Simulation summary

CsHBrI [Pm]; DFT-r2SCAN; mean distance from the Cs site to its 6 nearest neighbours: 3.750 Å